Relaxed structures from a DFT study of an O vacancy near the interface of amorphous Al2O3 on monolayer MoS2

They can include metastable forms and reference structures, such as a clean host or a free molecule. Learned potentials proposed many of the starting structures, and made any amorphous part.

A periodic cell (Al120H16Mo32O187S64, charge +1, net moment 1 μB), relaxed in HSE06+D3(BJ):
419
Lattice="12.6898 10.9897 0 -12.6898 10.9897 0 0 0 19.6064" pbc="T T T"
S 3.687 7.134 1.541
S 0.508 7.151 1.544
S 5.271 9.895 1.546
S 0.489 1.667 1.628
S -4.26 4.397 1.563
S -1.075 4.4 1.556
S 2.088 4.397 1.58
S -5.848 7.142 1.577
S 6.854 7.14 1.554
S -2.683 7.154 1.556
S -10.587 9.887 1.589
S -7.426 9.891 1.576
S -4.261 9.894 1.569
S -1.107 9.895 1.581
S 2.095 9.893 1.565
S 8.439 9.894 1.557
S -9.009 12.641 1.573
S -5.844 12.639 1.57
S -2.67 12.641 1.575
S 3.677 12.645 1.571
S 6.848 12.646 1.564
S 10.023 12.642 1.567
S 0.487 12.652 1.63
S -7.427 15.379 1.559
S -4.253 15.385 1.561
S -1.073 15.39 1.566
S 2.087 15.386 1.596
S 5.257 15.385 1.575
S -2.671 18.143 1.56
S 0.512 18.137 1.562
S 3.684 18.126 1.575
S -1.104 20.881 1.583
Mo -2.666 3.494 3.1
Mo 0.501 3.505 3.13
Mo 3.679 3.483 3.11
Mo -4.255 6.225 3.101
Mo -1.083 6.24 3.079
Mo 2.096 6.237 3.087
Mo 5.266 6.223 3.09
Mo -9.002 8.964 3.115
Mo -5.838 8.979 3.112
Mo -2.679 8.978 3.111
Mo 0.497 8.973 3.094
Mo 3.688 8.963 3.078
Mo 6.853 8.977 3.089
Mo 10.012 8.979 3.111
Mo -10.593 11.733 3.115
Mo -7.429 11.725 3.113
Mo -4.26 11.723 3.107
Mo -1.094 11.718 3.123
Mo 2.096 11.72 3.111
Mo 5.264 11.719 3.098
Mo 8.431 11.722 3.097
Mo 11.597 11.72 3.119
Mo -5.84 14.473 3.105
Mo -2.665 14.482 3.105
Mo 0.5 14.489 3.138
Mo 3.677 14.468 3.121
Mo 6.848 14.472 3.111
Mo -4.253 17.217 3.095
Mo -1.081 17.227 3.093
Mo 2.093 17.224 3.113
Mo 5.26 17.21 3.119
Mo 0.491 19.963 3.106
S -4.249 4.397 4.647
S -1.089 4.439 4.624
S 2.099 4.426 4.645
S -5.834 7.143 4.645
S -2.665 7.143 4.631
S 0.505 7.144 4.625
S 3.686 7.143 4.623
S 6.85 7.146 4.629
S -10.606 9.879 4.62
S -1.083 9.881 4.647
S 2.099 9.864 4.611
S 5.262 9.88 4.621
S 8.424 9.894 4.643
S -9.01 12.643 4.646
S -5.842 12.645 4.649
S 3.683 12.622 4.64
S 6.848 12.633 4.643
S -2.673 12.65 4.639
S 10.015 12.651 4.629
S -7.423 15.392 4.641
S -4.253 15.392 4.643
S -1.09 15.421 4.634
S -2.67 18.134 4.636
S 0.499 18.137 4.645
S 0.499 1.659 4.655
S -7.423 9.893 4.652
S -4.256 9.895 4.653
S 0.505 12.636 4.657
S 2.095 15.401 4.663
S 5.265 15.378 4.656
S 3.678 18.128 4.659
S -1.09 20.877 4.653
H -10.821 10.732 6.633
H -4.644 7.177 6.808
H -4.465 18.004 6.867
H 8.858 12.394 6.969
H -3.863 12.647 6.977
O -1.394 3.414 7.232
H 3.106 11.035 7.267
O -1.362 14.529 7.325
O 2.155 2.743 7.379
H -9.567 13.428 7.368
H 3.215 13.368 7.352
O 2.228 13.592 7.442
O 2.184 10.842 7.488
O -10.527 10.989 7.514
O -1.415 6.401 7.689
O -4.41 7.058 7.736
O 0.358 8.757 7.651
O -2.371 9.106 7.717
O 4.745 13.271 7.672
O -0.41 0.642 7.849
O 2.877 7.76 7.813
O 10.477 9.147 7.795
O 5.218 10.336 7.818
O -0.464 11.632 7.827
O 9.379 12.408 7.769
O -3.387 12.59 7.805
O -8.051 13.208 7.849
O -1.095 17.558 7.764
O -4.227 17.938 7.799
O 3.828 4.967 7.925
O 0.851 5.394 7.949
O 6.584 15.755 7.913
O 0.653 19.924 7.928
Al -1.608 1.937 8.027
Al 2.008 9.191 8.131
Al -1.622 13.03 8.073
O 3.777 15.931 8.059
O 1.016 16.36 8.102
Al -0.861 4.716 8.168
Al 0.19 7.052 8.163
Al -2.72 7.515 8.231
Al -0.949 9.902 8.188
O -6.1 15.732 8.173
Al -0.732 15.857 8.194
Al 1.226 1.423 8.274
Al 2.186 4.294 8.288
Al 1.223 12.302 8.273
Al 5.214 14.824 8.318
Al 0.67 18.164 8.345
Al -2.517 18.523 8.251
Al -0.771 20.895 8.303
Al 4.005 6.639 8.45
O 5.645 7.357 8.365
Al -7.505 14.776 8.44
Al 2.193 15.113 8.42
O 2.623 18.662 8.381
Al -10.31 9.469 8.524
O -8.22 10.055 8.488
Al 5.474 11.903 8.459
O -7.2 7.275 8.624
Al -5.714 6.219 8.669
Al -7.598 11.762 8.733
Al 7.045 6.268 8.756
Al 3.86 17.525 8.798
Al 5.568 9.054 8.9
O -5.934 12.256 9.149
O 6.997 12.455 9.064
O 0.428 13.753 9.211
O 0.381 2.785 9.259
Al -7.278 8.865 9.404
Al -4.19 12.52 9.443
Al 8.725 12.567 9.47
O -10.407 12.247 9.688
O -2.088 1.961 9.766
O 2.131 12.007 9.804
O -2.079 12.984 9.81
O -1.265 4.675 9.889
O -2.761 7.146 9.925
O -0.064 7.24 9.91
O 1.786 9.182 9.872
O -1.151 15.751 9.925
O -2.698 18.077 9.93
O 2.559 4.085 9.995
O -0.825 9.981 9.979
O 6.785 9.409 10.125
O 5.287 14.655 10.127
O 2.659 14.773 10.094
O 0.13 18.323 10.051
O -0.735 20.964 10.1
O 3.622 6.506 10.235
O 4.333 9.099 10.189
O -3.475 11.071 10.193
O -5.915 9.451 10.294
O -10.644 9.783 10.285
O 9.235 11.075 10.305
O 4.976 11.871 10.252
O -7.552 14.66 10.263
O -5.245 6.263 10.372
O 7.262 6.596 10.513
O -7.904 11.77 10.52
Al 1.705 2.682 10.583
Al 1.552 13.527 10.615
O 3.63 17.223 10.55
Al -0.93 3.035 10.713
Al -1.346 6.243 10.74
Al 2.953 8.122 10.743
Al 6.282 13.231 10.705
O -4.747 13.698 10.667
O 8.091 13.708 10.707
Al -1 14.122 10.723
Al 0.275 8.767 10.809
Al -1.719 11.32 10.783
Al -6.577 13.159 10.833
Al -1.237 17.334 10.784
O -8.143 8.659 10.919
Al 10.994 11.257 10.869
Al 3.4 11.683 10.928
Al 0.502 19.857 10.949
Al 3.893 4.803 11.015
Al -9.61 11.273 10.952
Al 8.102 10.058 11.096
Al 3.953 15.537 11.117
Al -4.547 10.129 11.162
O -0.347 1.273 11.437
Al -3.853 7.144 11.387
Al 5.468 9.898 11.435
O -0.274 12.249 11.367
Al -3.852 18.093 11.357
Al 3.357 18.611 11.665
O 0.551 3.362 11.804
Al -5.922 5.61 11.842
O 9.114 8.808 11.774
Al -7.108 10.007 11.798
O 0.491 14.354 11.831
O -3.593 8.839 11.875
Al 6.232 6.794 12.001
O 1.712 8.034 12.01
O -2.111 3.449 12.12
O -2.568 6.143 12.112
O 6.887 10.833 12.14
O -5.686 11.178 12.09
O -10.184 12.72 12.082
O 2.638 12.864 12.081
Al -3.974 14.258 12.115
O -2.203 14.523 12.086
O -0.195 5.732 12.221
O 3.875 10.542 12.187
Al 8.849 14.117 12.203
O -2.555 17.208 12.159
O 1.698 18.964 12.156
O -0.722 8.431 12.297
O 5.254 15.95 12.342
O -0.207 16.746 12.305
O 4.975 5.613 12.396
O -8.803 10.472 12.405
O -0.688 19.43 12.363
O 2.912 4.327 12.513
O 5.417 8.359 12.459
O -2.184 10.853 12.496
O 5.964 13.237 12.498
O 10.584 10.768 12.586
O -6.809 13.408 12.615
O 2.809 15.462 12.638
O 7.664 15.307 12.731
O -5.019 6.783 12.809
O -5.057 15.456 12.783
Al 0.673 1.672 12.853
Al 0.573 12.682 12.863
O 7.69 7.07 12.953
Al 0.492 7.188 13.049
Al 10.452 9.063 12.955
Al 1.039 4.521 13.067
Al -1.741 4.92 13.103
Al -2.179 9.148 13.071
Al 0.952 15.509 13.119
Al -1.793 15.938 13.131
O -6.521 9.039 13.198
O 8.787 12.685 13.196
O -3.942 12.873 13.193
Al 0.407 18.205 13.176
O 3.97 18.168 13.321
Al -9.484 13.736 13.542
O 1.307 11.133 13.581
Al 7.062 12.046 13.575
Al -5.645 12.274 13.613
Al 3.114 13.769 13.627
Al 3.051 10.885 13.668
O -11.329 11.09 13.695
Al -2.462 12.103 13.677
Al 6.07 14.712 13.672
Al -6.51 14.852 13.739
Al 3.567 5.616 13.8
Al 10.319 12.014 13.764
O 1.742 6.014 13.859
Al -9.591 10.863 13.859
Al 3.369 16.622 13.996
O -0.696 1.601 14.128
O 1.482 2.941 14.108
Al -4.621 5.661 14.122
Al 4.759 8.292 14.093
O -0.782 12.595 14.078
O 1.397 13.89 14.114
Al -4.627 16.739 14.05
Al -7.797 8.413 14.183
O 1.521 16.925 14.164
O -0.468 4.437 14.33
O -3.073 4.74 14.308
O -0.549 15.377 14.34
O 4.394 3.903 14.386
O -3.07 15.906 14.391
O -3.294 8.628 14.486
O 9.615 8.631 14.493
O 3.663 12.283 14.546
O 4.306 14.843 14.454
O -0.533 7.149 14.595
O -8.974 12.325 14.613
Al -5.251 9.182 14.745
O 3.589 9.531 14.69
O 7.06 10.64 14.746
O -0.61 18.193 14.733
O -1.066 9.78 14.778
O -5.78 10.94 14.812
O 6.806 13.457 14.769
O 6.523 16.141 14.828
O -9.017 9.548 14.908
O -5.813 13.627 14.853
O -6.158 16.311 14.852
Al 0.195 10.982 14.955
Al 7.83 8.715 15.103
Al -12.375 11.027 15.103
O -0.921 20.838 15.116
O -2.966 11.47 15.194
O 6.027 8.268 15.302
O 9.806 11.446 15.297
Al -0.075 2.882 15.388
Al -0.145 13.851 15.398
O -6.666 8.246 15.498
O -4.277 17.829 15.643
Al -0.062 5.681 15.723
O 3.639 5.869 15.674
O -4.285 6.502 15.735
Al 0.05 16.673 15.709
Al -2.467 18.171 15.717
Al -2.694 7.183 15.798
O 3.651 16.852 15.776
Al -0.182 8.39 15.869
O 1.115 9.633 15.932
Al -2.821 4.353 16.038
Al -2.688 9.842 15.983
Al -2.775 15.376 16.08
Al -0.097 19.433 16.067
Al 4.425 4.366 16.16
Al 10.18 9.871 16.158
O 0.471 12.269 16.178
Al 4.405 15.303 16.219
O 1.248 20.648 16.169
O 0.595 1.365 16.253
O -1.882 2.865 16.269
Al 2.823 9.549 16.297
Al 4.068 12.4 16.293
O -1.913 13.839 16.255
O -1.77 5.734 16.389
O -4.46 9.657 16.416
Al -8.594 12.468 16.36
O -1.691 16.697 16.445
O 0.652 4.177 16.498
Al -9.738 9.562 16.514
Al 7.113 10.934 16.54
Al 6.977 13.661 16.536
O 0.659 15.114 16.486
Al -5.641 5.43 16.599
O 0.934 7.021 16.562
O 8.391 9.578 16.572
Al -5.635 11.047 16.642
Al -5.684 13.778 16.611
Al -5.643 16.537 16.596
O 3.357 3.053 16.729
O -1.8 8.392 16.697
Al -2.855 12.406 16.676
Al 9.846 12.436 16.735
O 3.33 13.964 16.738
O 0.991 18.009 16.652
O -4.391 4.062 16.754
O 5.713 12.217 16.769
O -4.368 15.231 16.787
O -1.74 19.342 16.841
O -6.954 12.342 16.882
Al 2.624 6.624 16.951
Al 5.489 8.102 17.017
O 5.872 14.995 17.039
O -6.808 15.112 17.038
O 3.604 8.176 17.088
O 2.976 11.165 17.053
O 8.129 12.386 17.115
Al 2.669 17.605 17.094
Al -7.096 8.062 17.189
O -9.618 11.229 17.196
O -4.534 12.477 17.159
O -9.015 8.14 17.296
O -2.115 10.997 17.428
O 5.941 9.754 17.549
Al 2.003 3.87 17.571
O 6.264 6.73 17.582
O 10.602 11.083 17.591
Al 1.354 11.769 17.59
Al 1.982 14.789 17.584
O -6.399 6.601 17.654
O -6.736 9.783 17.686
Al -11.253 11.835 17.682
H -1.348 10.824 18.001
O 2.679 5.346 18.094
H 11.406 10.98 18.131
O 2.685 16.241 18.142
H 5.444 10.225 18.22
H -7.198 10.184 18.425
O 0.377 10.714 18.518
O 1.538 13.314 18.508
O 1.615 2.422 18.556
O -12.284 10.871 18.653
H 0.673 10.178 19.251
H 0.683 21.172 19.253
H 1.116 2.429 19.387
H 1.064 13.298 19.356

A periodic cell (Al120H16Mo32O187S64), relaxed in HSE06+D3(BJ):
419
Lattice="12.6898 10.9897 0 -12.6898 10.9897 0 0 0 19.6064" pbc="T T T"
S -2.68 7.14 1.549
S 0.511 7.131 1.536
S 3.687 7.113 1.538
S 5.272 9.873 1.538
S 0.491 1.648 1.629
S -4.256 4.381 1.554
S -1.07 4.381 1.551
S 2.09 4.373 1.587
S -5.846 7.128 1.569
S 6.854 7.12 1.552
S -10.585 9.872 1.588
S -7.425 9.877 1.573
S -4.26 9.88 1.565
S -1.11 9.88 1.574
S 2.098 9.873 1.554
S 8.442 9.875 1.552
S -9.01 12.627 1.575
S -5.845 12.624 1.57
S -2.672 12.625 1.572
S 0.485 12.639 1.621
S 3.679 12.627 1.557
S 6.853 12.628 1.552
S 10.028 12.625 1.562
S -7.43 15.361 1.562
S -4.255 15.367 1.562
S -1.074 15.373 1.564
S 2.086 15.372 1.586
S 5.261 15.37 1.564
S -2.67 18.124 1.56
S 0.511 18.121 1.559
S 3.685 18.112 1.569
S -1.1 20.864 1.58
Mo -2.663 3.478 3.093
Mo 0.502 3.488 3.132
Mo 3.678 3.466 3.117
Mo -4.253 6.209 3.093
Mo -1.081 6.224 3.071
Mo 2.096 6.219 3.085
Mo 5.265 6.207 3.091
Mo -9 8.947 3.112
Mo 3.687 8.946 3.072
Mo -5.837 8.963 3.107
Mo -2.678 8.962 3.106
Mo 0.497 8.957 3.082
Mo 6.854 8.959 3.084
Mo 10.015 8.963 3.108
Mo -10.592 11.715 3.116
Mo -7.428 11.709 3.112
Mo -4.26 11.708 3.108
Mo -1.094 11.704 3.118
Mo 2.097 11.704 3.097
Mo 5.266 11.702 3.084
Mo 8.433 11.706 3.089
Mo 11.6 11.702 3.118
Mo -5.842 14.456 3.107
Mo -2.665 14.464 3.104
Mo 0.503 14.472 3.132
Mo 3.679 14.451 3.108
Mo 6.851 14.455 3.1
Mo -4.253 17.2 3.095
Mo -1.079 17.209 3.093
Mo 2.095 17.207 3.106
Mo 5.262 17.193 3.11
Mo 0.493 19.946 3.104
S -4.249 4.38 4.638
S -1.091 4.426 4.619
S 2.097 4.412 4.649
S -5.832 7.125 4.637
S -2.663 7.126 4.624
S 0.504 7.13 4.617
S 3.683 7.129 4.621
S 6.849 7.132 4.628
S 2.095 9.85 4.599
S -10.603 9.86 4.621
S -7.421 9.875 4.65
S -1.079 9.865 4.64
S 5.262 9.867 4.613
S 8.425 9.879 4.637
S -9.009 12.624 4.649
S -5.842 12.627 4.649
S -2.674 12.632 4.642
S 0.509 12.618 4.65
S 3.687 12.604 4.623
S 6.848 12.617 4.631
S 10.015 12.636 4.623
S -7.423 15.377 4.645
S -4.253 15.374 4.643
S -1.087 15.4 4.633
S 5.266 15.359 4.645
S -2.668 18.118 4.634
S 0.504 18.118 4.641
S 0.5 1.642 4.656
S -4.255 9.878 4.651
S 2.1 15.382 4.654
S 3.682 18.109 4.652
S -1.087 20.86 4.651
H -10.793 10.779 6.633
H -4.627 7.161 6.784
H -4.397 17.97 6.842
H 8.861 12.352 6.961
O -1.36 3.405 7.218
H -3.416 13.222 7.185
H 3.343 13.361 7.27
O 2.345 13.539 7.348
O 2.202 2.774 7.399
H 3.334 10.804 7.377
H -9.524 13.448 7.361
O -1.324 14.579 7.376
O 2.364 10.709 7.462
O -10.483 11.032 7.51
O 4.829 13.256 7.622
O -1.382 6.372 7.69
O -4.397 7.047 7.713
O 0.412 8.725 7.686
O -2.317 9.074 7.693
O -1.045 17.644 7.724
O -0.362 0.668 7.838
O 10.522 9.211 7.764
O 5.203 10.32 7.847
O -0.313 11.577 7.85
O 9.394 12.396 7.751
O -8.001 13.187 7.793
O -4.171 17.943 7.778
O 2.913 7.691 7.879
O 6.575 15.753 7.883
O 0.716 19.956 7.894
Al -1.6 1.924 7.994
O 3.871 4.957 7.972
O 0.887 5.385 7.984
O -3.119 12.737 7.958
O 3.743 15.868 8.092
O 1.048 16.362 8.111
Al -0.815 4.687 8.178
Al 0.209 7.03 8.198
Al -2.694 7.49 8.206
Al 2.057 9.121 8.208
Al -0.904 9.88 8.191
Al 1.431 12.191 8.16
O -6.06 15.726 8.166
Al -0.712 15.96 8.151
Al -2.479 18.591 8.229
Al 1.263 1.459 8.277
Al -1.245 13.121 8.286
Al 5.215 14.812 8.301
Al 0.749 18.195 8.323
Al -0.708 20.919 8.284
Al 2.228 4.302 8.35
O 5.689 7.351 8.396
O -8.205 10.039 8.44
Al -7.465 14.752 8.425
Al 2.133 14.996 8.446
O 2.658 18.666 8.364
Al 4.062 6.614 8.538
Al -10.241 9.494 8.499
Al 5.497 11.896 8.468
Al -5.714 6.212 8.641
O -7.209 7.252 8.6
Al 7.101 6.264 8.745
Al -7.555 11.748 8.689
Al 3.851 17.479 8.784
Al 5.579 9.046 8.94
O 0.547 13.683 9.012
O -5.887 12.26 9.112
O 7.033 12.417 9.053
O 0.427 2.834 9.255
Al -7.262 8.849 9.369
Al -4.164 12.544 9.407
Al 8.747 12.557 9.459
O -2.059 1.952 9.736
O 2.268 11.942 9.719
O -10.382 12.287 9.701
O -1.266 4.658 9.887
O -2.772 7.109 9.897
O -0.079 7.215 9.939
O 1.817 9.111 9.947
O -1.13 15.889 9.896
O -2.645 18.179 9.913
O -0.815 9.924 9.977
O -1.742 13.036 10.039
O 0.206 18.372 10.023
O 2.6 4.12 10.067
O 5.288 14.644 10.108
O 2.591 14.651 10.129
O -0.685 20.978 10.08
O 4.34 9.085 10.219
O 6.808 9.381 10.157
O -5.887 9.495 10.205
O -3.365 11.166 10.17
O 5.006 11.909 10.248
O -7.552 14.562 10.212
O -5.265 6.266 10.347
O 3.723 6.493 10.335
O -10.596 9.817 10.258
O 9.254 11.081 10.315
O 7.359 6.587 10.485
O -7.855 11.713 10.479
O 3.618 17.188 10.537
Al 1.729 2.717 10.602
Al 1.436 13.313 10.584
O -4.678 13.737 10.634
Al -0.917 3.026 10.702
Al -1.375 6.22 10.733
Al 6.291 13.224 10.693
O 8.099 13.707 10.681
Al 0.284 8.735 10.842
Al -1.497 11.354 10.814
Al -6.528 13.138 10.809
Al -1.187 17.487 10.79
Al 2.987 8.079 10.862
O -8.11 8.664 10.893
Al 11.023 11.25 10.857
Al -9.578 11.309 10.941
Al 3.452 11.648 10.942
Al -1.096 14.445 10.867
Al 0.571 19.893 10.936
Al 3.98 4.782 11.098
Al 8.12 10.069 11.117
Al -4.507 10.197 11.052
Al 3.914 15.474 11.08
Al -3.875 7.153 11.348
O -0.313 1.284 11.407
O 0.178 11.938 11.355
Al -3.812 18.15 11.354
Al 5.498 9.781 11.511
Al 3.405 18.598 11.638
Al -7.086 10.08 11.728
O 0.552 3.377 11.807
Al -5.941 5.616 11.822
O 9.157 8.849 11.794
O -3.588 8.872 11.755
O 0.42 14.273 11.808
Al 6.292 6.699 11.966
O -5.649 11.253 11.997
O -2.12 3.423 12.094
O -2.606 6.129 12.102
O 1.666 7.947 12.079
O -10.121 12.813 12.085
O 2.641 12.788 12.108
Al -3.969 14.276 12.127
O 1.755 18.987 12.135
O -0.242 5.73 12.248
O 3.926 10.504 12.212
O 6.887 10.786 12.177
Al 8.838 14.103 12.188
O -2.241 14.696 12.177
O -2.468 17.341 12.151
O 5.314 5.288 12.263
O -0.764 8.436 12.324
O 5.24 15.936 12.323
O -0.152 16.733 12.267
O -0.639 19.406 12.325
O 5.389 8.217 12.444
O -8.783 10.516 12.381
O -2.088 10.9 12.467
O 5.997 13.233 12.493
O 2.853 4.558 12.625
O 10.64 10.763 12.57
O -6.762 13.453 12.563
O 2.824 15.402 12.616
O 7.672 15.32 12.698
Al 0.681 1.69 12.845
O -5.032 6.805 12.771
O 7.726 7.086 12.928
Al 0.71 12.567 12.898
O -4.919 15.484 12.881
Al -2.254 9.193 12.988
Al -2.18 20.049 12.986
Al 0.983 4.528 13.094
Al -1.775 4.885 13.091
Al 0.354 7.196 13.109
O -6.507 9.118 13.133
Al 0.98 15.46 13.09
Al 0.488 18.184 13.148
O 8.788 12.663 13.174
O -3.893 12.883 13.18
Al -1.747 16.11 13.186
O 4.021 18.169 13.288
Al 3.189 2.829 13.589
O -11.309 11.107 13.644
Al 7.062 12.033 13.585
Al -5.636 12.36 13.587
Al 3.162 13.735 13.615
Al -6.573 14.999 13.611
Al 3.135 10.83 13.72
O 1.394 11.075 13.722
Al 10.325 12.002 13.74
Al -2.422 12.104 13.682
Al 6.103 14.715 13.662
Al -9.567 10.909 13.837
Al 3.429 16.6 13.944
O -0.73 12.589 14.037
O -0.69 1.576 14.105
O 1.463 2.946 14.104
Al -4.581 5.695 14.085
Al 3.316 5.826 14.058
O 1.436 5.997 14.136
Al 4.646 8.03 14.083
Al -7.767 8.456 14.117
O 1.435 13.869 14.101
Al -4.638 16.808 14.095
O 1.582 16.911 14.099
O -0.531 4.365 14.315
O -3.082 4.693 14.303
O -0.52 15.386 14.332
O 4.373 3.936 14.411
O -3.384 8.858 14.367
O 4.344 14.833 14.435
O 9.596 8.609 14.493
O 3.739 12.267 14.55
O -2.959 16.251 14.493
O -8.997 12.367 14.627
O -0.773 7.142 14.669
Al -5.229 9.27 14.68
O 3.594 9.461 14.725
O -0.584 18.132 14.678
O 7.05 10.649 14.768
O -5.784 11.018 14.764
O 6.834 13.465 14.768
O -5.84 13.724 14.788
O 6.572 16.164 14.803
O -6.191 16.385 14.845
O -9.001 9.573 14.861
O -1.047 9.775 14.852
Al 0.223 10.949 15.028
Al -12.378 10.994 15.042
O -0.916 20.78 14.996
Al 7.771 8.716 15.124
O -2.938 11.488 15.188
O 5.971 8.254 15.286
O 9.813 11.4 15.26
Al -0.086 2.849 15.388
O -6.634 8.285 15.425
Al -0.12 13.84 15.367
Al 0.021 5.646 15.657
O -4.172 6.539 15.66
Al 0.068 16.652 15.721
O 3.684 16.84 15.734
O -4.35 17.89 15.711
Al -2.495 18.089 15.67
Al -2.512 7.039 15.801
O 3.408 5.708 15.921
Al -0.234 8.405 15.945
Al -2.739 9.825 15.945
Al -2.786 4.29 16.03
Al -0.098 19.396 15.997
O 1.095 9.623 16.054
Al 10.161 9.804 16.089
Al -2.731 15.413 16.116
O 1.244 20.62 16.095
O 0.584 1.314 16.22
Al 4.442 4.323 16.157
O 0.466 12.28 16.202
O -1.911 13.853 16.206
Al 4.433 15.299 16.199
O -1.873 2.792 16.258
Al 2.822 9.515 16.313
Al 4.097 12.385 16.303
O -1.691 5.604 16.45
O -4.5 9.716 16.402
Al -8.607 12.477 16.372
O 0.681 4.134 16.462
Al -9.74 9.554 16.459
Al 7.008 13.674 16.536
Al -5.674 13.83 16.537
O 0.692 15.095 16.468
O -1.625 16.694 16.531
Al -5.592 5.452 16.561
O 0.859 7.041 16.596
O 8.377 9.583 16.578
Al 7.11 10.938 16.553
Al -5.647 11.1 16.601
Al -5.661 16.594 16.588
O 1.02 17.997 16.605
O -4.365 4.077 16.75
O -1.88 8.379 16.717
Al -2.851 12.416 16.66
Al 9.865 12.364 16.715
O 3.364 13.958 16.725
O -4.355 15.285 16.73
O 3.374 3.053 16.821
O 5.741 12.241 16.798
O -6.955 12.379 16.848
O -1.733 19.298 16.764
Al 5.44 8.1 17
O 5.906 15.023 17.017
O -6.786 15.139 17.039
Al 2.704 17.601 17.04
Al -7.058 8.096 17.114
O 2.989 11.157 17.051
O 8.156 12.385 17.109
O -4.536 12.534 17.106
Al 2.505 6.616 17.156
O -8.995 8.14 17.233
O 3.552 8.143 17.163
O -9.629 11.211 17.174
O -2.147 11.008 17.439
O 5.903 9.756 17.531
O 10.629 11.003 17.538
Al 1.982 3.884 17.607
O -6.338 6.647 17.591
O 6.207 6.739 17.607
O -6.765 9.819 17.633
Al 1.37 11.762 17.598
Al 2.017 14.783 17.566
Al -11.267 11.815 17.657
H -1.388 10.845 18.019
H 11.425 10.888 18.086
O 2.717 16.245 18.104
H 5.438 10.205 18.238
O 2.409 5.372 18.338
H -7.273 10.213 18.345
O 1.565 2.395 18.539
O 1.581 13.318 18.506
O -12.267 10.812 18.623
O 0.374 10.777 18.582
H 0.686 10.148 19.229
H 0.726 21.136 19.236
H 1.093 13.307 19.345
H 1.061 2.394 19.366
